Calculated properties

Compound; Symmetry; Case; Theory; Remark; Result
buckled-dimer Si₀.₅Ge₀.₅(100)p(2×2) surface without adsorbates; -; "Cl atom (bonded to Si of the surface; one of 2 alike) of reacted Cl2 (split into 2 × Cl (on Si)), adsorbate coverage of 0.82 per nm²"; r2SCAN ΔSCF on r2SCAN+rVV10 geometries; "one random arrangement of the alloy; other products may be lower"; Cl 2p3/2 BE (vs. E_vac of the adsorbate-free surface, one-point calibration to experiment) 203.62 eV
polar o-phase HfO₂ (Pca2_1) doped with Mg on 3.12% of cation sites, with 1.56% of the O sites vacant for charge compensation and a further 1.56% vacant uncompensated; -; no applied stress, one quasirandom Hf₃₁MgO₆₂ supercell, single-domain homogeneous reversal, Pbcm-mediated, O crossing from one side of the cation planes to the other; HSE06 on r2SCAN+rVV10 geometries; -; calculated energy band gap (at the transition state) 2.47 eV
the reaction SiCl4* → SiCl3* + Cl* on Ni-terminated δ-Ni2Si(100) (axes b < a < c) precovered with 13.4 Si per nm²; -; 1.05 nm² cell; RPBE//rev-vdW-DF2; "not checked against measurements; the surface itself rearranges"; ΔrE for separately adsorbed species -1.33 eV
O vacancy near the interface of amorphous Al₂O₃ on cubic bixbyite In₂O₃(001); -; interface 1, depth 3.0 Å into a-Al₂O₃, 3 aluminum neighbors; TASK; "one site in one model; one charge is only metastable; not converged with the cell's size; a lower structure may be missing; the same calculation in HSE06 missed its lab check"; "+2/+1 ionization level above the VBM of bixbyite In₂O₃ 4.45 eV; +2/0 ionization level above the VBM of bixbyite In₂O₃ 3.42 eV"
reaction of HF with Ga(OH)₂(H₂O)–AsH₂ (model compound for GaAs) that cleaves the Ga–As linkage in aqueous solution; -; 2 additional explicit waters, etchant concentration 1 mol/L, via initial coordination of the entering group to the metal; r2SCAN-D4/SMD//B3LYP-D4; "this method missed its lab check; the metal has fewer neighbors than in many solids, so may react far more easily than its film; the metal may hold too few waters; ωB97M-V's barriers on metals are below measured ones"; "effective activation Gibbs energy at 25 °C (maximum rise above the lowest preceding minimum, reactants included) 65.5 kJ mol⁻¹; log10 of the reaction rate per bond in 1/s from the Eyring equation at 25 °C with 1 M etchant 1.3"
amorphous In-Zn oxide (In:Zn = 1:3); -; "Zn atom (bonded to 4 O; 2.44 Å from the defect) (the lower in coupling of 2 such) at an O vacancy holding two H (charge +2; as one H on metal and a hydroxyl; the missing O was bonded to 3 In and 1 Zn; nearest metals Zn at 1.7 Å, In at 2.0 Å, In at 2.6 Å, In at 3.0 Å and In at 3.6 Å)"; DFT (r2SCAN); "such values missed their lab check; a learned potential made the glass"; "nuclear quadrupole coupling constant C_Q of ⁶⁷Zn 20.6 MHz; electric field gradient asymmetry parameter 0.85"
monoclinic ZrO2; P21/c; interstitial N, net spin 0 μB at charge +1 and 1 μB at charge 0, in a metastable form at charge +1; hybrid DFT (HSE06); "a lower electronic state was found; one charge is never the lowest (negative U); such energies were too low in their lab check"; vertical photoionization energy for electron emission from charge state 0 4.88 eV
H/Si(110) (H-capped everywhere but the reacting site); -; "band of the bend of SiH bonded to Ge and two Si (mixed with the bend of SiH bonded to three Si; 2 modes per cell) at the reacting site after the step SiHCl3(g) → SiHCl2* + Cl* (at two bonded surface atoms (bare Ge and bare Ge)), A_cell = 1.3 nm²"; r2SCAN+rVV10; the product may have lower forms; "harmonic vibrational frequency (intensity-weighted average) 631 cm⁻¹; harmonic frequency ω of the deuterated analog (D for H) 476 cm⁻¹"
gaseous SnH3Et; -; name: ethyltrihydridotin; binary-encounter-Bethe (BEB) theory on G0W0 levels//ωB97X-D3(BJ); not checked against measurements; incident electron energy at maximum ionization cross section 64 eV
acid hydrolysis of the Ge–O bond in the GeO₂ cluster model Ge(OGeH₃)(OH)₂-OGeH₃ by aqueous H₃O⁺; -; 3 additional explicit water molecules, 1 M etchant, associative mechanism; B3LYP-D4/C-PCM; "this method missed its lab check; probably too high, as the hydronium must stay beside the bond"; Gibbs free energy increase at 25 °C between the two points that define the ωB97M-V barrier 45.0 kJ mol⁻¹
amorphous In-Zn oxide (In:Zn = 1:5); -; "Zn atom (bonded to 4 O; 3.12 Å from the defect) at interstitial H (charge -1; as a hydroxyl; nearest metals Zn at 2.3 Å, Zn at 2.3 Å, Zn at 2.5 Å, Zn at 2.5 Å and In at 2.6 Å)"; HSE06 on r2SCAN geometries; "such values missed their lab check; a learned potential made the glass; it may ionize in a larger cell; metals trap two of the electrons, and in HSE06 such forms are almost never as stable as charge +1"; nuclear quadrupole coupling constant C_Q of ⁶⁷Zn 36.7 MHz
amorphous In-Zn oxide (In:Zn = 1:2); -; In atom (bonded to 5 O at 2.11 to 2.17 Å), defect-free, quenched sample 3; HSE06 on r2SCAN geometries; "such values missed their lab check, which had only other elements; a learned potential made the glass"; ¹¹⁵In quadrupolar coupling constant C_Q 226 MHz
gaseous La(iPr-fmd)3; -; name: tris(N,N'-diisopropylformamidinato)lanthanum; binary-encounter-Bethe (BEB) theory on Hartree-Fock orbitals with an ωB97M-V threshold; not checked against measurements; "electron-impact total ionization cross section (TICS) at 8 eV 0.561 Å²; electron-impact total ionization cross section (TICS) at 10 eV 1.96 Å²; electron-impact total ionization cross section (TICS) at 12 eV 3.66 Å²; electron-impact total ionization cross section (TICS) at 15 eV 9.33 Å²; electron-impact total ionization cross section (TICS) at 20 eV 24.0 Å²; electron-impact total ionization cross section (TICS) at 30 eV 46.4 Å²"
a regular Si-Si bond with added N near the interface of SiO2 on Si0.5Ge0.5(001) strained to Si; -; 1.6 Å into the Si0.5Ge0.5 from interface 1; HISS; "one site in one model; the defect moves or rebonds away from this site; its rebonding leaves an atom further out short of a bond; the same calculation in HSE06 missed its lab check"; thermodynamic charge transition level ε(+1/-1) referenced to the Si₀.₅Ge₀.₅ valence band maximum 0.71 eV
a (110) superlattice of perovskite BaTiO3 and CaTiO3; -; 1 and 1 cation planes in turn, stress-free, space group Amm2; r2SCAN+rVV10; "not checked against measurements; functionals give different forms of the perovskite cell"; "effective coordination number (ECoN) of Ca 7.7; maximum deviation of calcium from its ideal crystallographic position 0.64 angstrom; average distance from Ti to its bonded neighbors 1.905 angstrom; shortest Ti–ligand distance 1.792 angstrom; effective coordination number (ECoN) of Ti 4.8; maximum deviation of titanium from its ideal crystallographic position 0.33 angstrom"
indium phosphide (InP); F4̄3m, cubic; Se_P at the P core of the 90° Shockley partial dislocation, Burgers vector 1/6⟨112⟩, line along ⟨110⟩, glide plane (111), core structure: glide set, with the double-period reconstruction, one defect per 16.7 Å of line; HSE06 on r2SCAN geometries; not checked against measurements; "stable q (core site, EF − EV = Eg/2) 1 e; most stable charge state in the bulk with the Fermi level at mid-gap 1 e"
3C-silicon carbide; F4̄3m, cubic; Mg substitutional on Si, 3C polytype, charge 0, spin 1, about C3v symmetry, nucleus: Si with 4 C at 1.84 to 1.89 Å, 1.84 Å from the atom with the most spin, mean of 3 alike; r2SCAN on HSE06 geometries; -; ∫(ρ↑ − ρ↓) dV over the atom's Voronoi cell -0.002 electrons
pristine (101̄0)-oriented slab of wurtzite-phase ZnO; -; "surface O atom (bonded to H and 3 Zn; donating an H bond to S; 0.1 Å below the adsorbate-free surface's top heavy atom) beside reacted EtSH (split into C2H5S (on Zn) and H (on O)), adsorbate coverage of 0.75 per nm²"; PBEsol ΔSCF on r2SCAN+rVV10 geometries; "its lab check passed, but had no case like this; other products may be lower"; "O 1s BE (vs. E_vac of the adsorbate-free surface, one-point calibration to experiment) 536.97 eV; O 1s CLS relative to the substrate component 1.36 eV"
wurtzite-type GaN with lithium substituted on 16.7% and tantalum on 16.7% of the cation sites; -; single-domain, fully relaxed Ga₃₂Li₈Ta₈N₄₈ supercell, one special quasi-random structure; hybrid DFT (HSE06); "not checked against measurements; functionals disagree widely"; piezoelectric stress constant e33 0.81 C m⁻²
amorphous sp²-bonded BN; -; reaction B-N + HBr → B-Br + H-N of one molecule with one B-N bond, at one 1.48 Å bond picked for a low product, with the attacked B bonded to 3 N, and the leaving N to 3 B at angles of 102° and 143° to the bond; r2SCAN+rVV10; "this method missed its lab check on reaction energies; the glass is a bond-switching model; other bonds change too; the molecule splits at another bond first"; "reaction free energy (25 °C, 1 bar of each gas) -1.39 eV; reaction free energy (400 °C, 1 bar of each gas) -0.80 eV; reaction free energy (900 °C, 1 bar of each gas) -0.03 eV"
a free-standing (101) film of 6 cation layers cut from tetragonal (P42/nmc) ZrO2; -; indexed on a 3.6 × 3.6 × 5.2 Å cell, bare, doped with 1 Hf for Zr per 45 Å² cell, dopants in the second cation layer; r2SCAN+rVV10; this method missed its lab check; segregation energy from the film's middle (negative if favorable) -0.007 eV per Hf
the reaction CH3NH2* → CH3* + NH2* on Al/Cu-terminated η2-CuAl(001) (axes b < c < a); -; -; RPBE//rev-vdW-DF2; not checked against measurements; ΔrE for separately adsorbed species -0.95 eV
the gas-phase ligand exchange Sc(Me-amd)Cp2 + Si2H6 → ScHCp2 + CH3NC(CH3)N(CH3)SiH2SiH3; -; Me-amd: N,N'-dimethylacetamidinate; r2SCAN-D4//ωB97X-D3(BJ); not checked against measurements; enthalpy of reaction at 298 K 151.7 kJ mol⁻¹
silanol-terminated SiO₂(101) in the α-cristobalite structure, αOH = 4.9 OH/nm² (single silanols only); -; "reaction O-Sb(OEt)2* + H2O → O-Sb(OH)(OEt)* + EtOH (co-reactant's ligand exchange; following O-H* + Sb(OEt)3 → O-Sb(OEt)2* + EtOH; the grafted Sb is bonded to one O of the surface), lateral cell area of 1.63 nm²"; rev-vdW-DF2//r2SCAN+rVV10; r2SCAN+rVV10 missed its lab check on barriers; "forward reaction barrier from the adsorbed state 0.87 eV; transition-state energy relative to the separated reactants 0.13 eV; reverse barrier from the adsorbed products 0.03 eV; energetic span δE, max(Ej − Ei) with state j after state i, desorption included 0.99 eV"
O vacancy decorated with H and F near the interface of amorphous SiO₂ on amorphous InGaZnO₄; -; 1.6 Å into the a-SiO₂ from interface 1; DFT (r2SCAN); "one site in one model; this method missed its lab check"; "O–H interatomic distance, q = +2 0.993 angstrom; oxygen–hydrogen harmonic stretching wavenumber, charge state +2 3154 cm⁻¹; O-H stretching-mode wavenumber including anharmonicity, charge state +2 2782 cm⁻¹; harmonic O–²H stretching frequency, charge state +2 2296 cm⁻¹; O-D stretch frequency including anharmonicity, defect charge +2 2104 cm⁻¹"
perovskite-type BaZrO₃ incorporating 1 In on the Zr sublattice and 1 H in the interstices per 8 formula units; -; lowest-energy ordering sampled, stress-free Pm structure, pseudocubic axes labeled so that a ≤ b ≤ c; r2SCAN+rVV10; not checked against measurements; "length of lattice vector a 4.181 angstrom; lattice constant b 4.214 angstrom; lattice constant c 4.215 angstrom; formula-unit volume 74.25 Å³; mean octahedron–anion–octahedron bond angle 172.7 °; maximum angular distortion of the unit cell from 90° 0.2 °"
gallium arsenide (GaAs); -; Mo substitutional on Ga, charge -1, atom: As with 1 Mo at 2.44 Å and 3 Ga at 2.45 Å, 2.4 Å from the defect; PBEsol ΔSCF on r2SCAN geometries; "such values missed their lab check; one k-point can split like atoms by about 0.3 eV"; change in arsenic 3d binding energy from its perfect-crystal value -0.54 eV
monoclinic gallium oxide; -; complex of a S substitutional on O and an O monovacancy, at O sites with 3 Ga neighbors (average 1.91 Å) and 4 Ga neighbors (average 2.01 Å), spin moment 0 μB in the +2 charge state and 1 μB in the +1 charge state, with the +1 charge state in a metastable structure; HISS; "one charge is never the lowest (negative U); from an extrapolated curve; such values missed their lab check"; "Franck–Condon relaxation energy in charge state +1 after a vertical transition from charge state +2 0.97 eV; SHR in charge state +1, from the geometry of charge state +2 30"
slab of Pca2_1 ZrO₂(001) in contact on both sides with the Si face of short-circuited WSi₂(001) electrodes; -; 8 cation planes thick, tetragonal WSi2 strained to fit the film, abrupt single-domain model, polarization counted from cubic fluorite, polarized from bottom to top, with one O moved from the film's outermost layer into the electrode at the top interface, one per 53 Å², neutral cell, planes counted from the interface that the polarization points away from; r2SCAN+rVV10; not checked against measurements; "Fermi-level-referenced band shift from the defect at cation plane 1 -0.14 eV; Fermi-level-referenced band shift from the defect at cation plane 2 -0.26 eV; Fermi-level-referenced band shift from the defect at cation plane 3 -0.35 eV; Fermi-level-referenced band shift from the defect at cation plane 4 -0.45 eV; Fermi-level-referenced band shift from the defect at cation plane 5 -0.54 eV; Fermi-level-referenced band shift from the defect at cation plane 6 -0.62 eV"
conversion of one adsorbed N₂H₄ to 2 adsorbed NH₂ species on the molybdenum (110) surface precovered by C₆H₆ at an areal density of 1.1 per nm²; -; lateral cell area: 1.75 nm²; harmonic transition-state theory on optB88-vdW//rev-vdW-DF2; "the same calculation in rev-vdW-DF2 missed its lab check on clean surfaces' barriers; any barrier to entering the layer is left out"; log10 of the reactive sticking probability at 300 °C, assuming no blocking by the layer 0.0
A-type lanthanum oxide; -; complex of a F substitutional on O and a Zr substitutional on La, charge -1, spin 1/2, on the O site with 6 La at a mean 2.73 Å, about C1 symmetry, nucleus: La with 7 O at 2.31 to 2.74 Å, 3.85 Å from the atom with the most spin; hybrid DFT (HSE06); "the cell is far too small for this state; the isotropic part lacks core polarization"; "A_iso(¹³⁹La) 22.8 MHz; anisotropic ¹³⁹La hyperfine coupling constant b (A∥ = a + 2b) -0.38 MHz"
Au_2 on single-layer MoSe₂; -; lowest-energy structure found, unreacted with the surface; HSE06+D3(BJ)//r2SCAN+rVV10; the same calculation in r2SCAN+rVV10 missed its lab check; "Eb/n relative to isolated adatoms (positive = attractive) 0.82 eV; E_(N−1) + E1 − EN (adsorbed clusters and isolated adatom) 1.63 eV; per-atom atomization energy of the supported cluster, to free atoms and the bare surface 1.84 eV"